Simulation summary

Ru(0001), with a quarter layer of O in hcp hollows (2×2), Cl atom (bonded to Si; one of 3 alike) of intact adsorbed SiCl4, coverage 0.99 per nm² | r2SCAN+rVV10 (remark: at best metastable, as a reacted form is lower) | r(Cl-Si): 2.01 Å | z coordinate relative to the highest non-hydrogen atom of the slab without adsorbate: 2.6 Å
dimerized Si(100) (2×1) with a monolayer of Cl, one on each dimer atom, surface Cl atom (bonded to Si, and to Al of the adsorbate; 0.1 Å below the adsorbate-free surface's top heavy atom) beside intact adsorbed AlCl3, coverage 0.85 per nm² | r2SCAN+rVV10 | r(Cl-Si): 2.13 Å | d(Cl–Al_ads): 2.56 Å
(101) surface of α-cristobalite SiO2 with a single-silanol density of 4.9 nm⁻², Cl atom (in C3H7Cl2Si; bonded to Si; accepting an H bond from O; one of 2 alike) of the adsorbed product of the step O-H* + Si(nPr)Cl3 → O-Si(nPr)Cl2* + HCl, coverage 0.61 per nm² | r2SCAN+rVV10 (remark: the product may have lower forms) | r(Cl-Si): 2.05 Å | hydrogen-bond distance to the H of the donor O–H group: 2.46 Å | z coordinate relative to the highest non-hydrogen atom of the slab without adsorbate: 1.5 Å
Ir(111) with a quarter monolayer of O adsorbed at fcc hollows in a (2×2) pattern, Cl atom (bonded to Si, and to Ir of the surface; one of 2 alike) of intact adsorbed SiHCl3, coverage 0.98 per nm² | r2SCAN+rVV10 (remark: partly dissociated, with a bond stretched by over 18%; at best metastable, as a reacted form is lower) | r(Cl-Si): 2.40 Å | chlorine–iridium bond distance to the surface: 2.40 Å | z coordinate relative to the highest non-hydrogen atom of the slab without adsorbate: 1.2 Å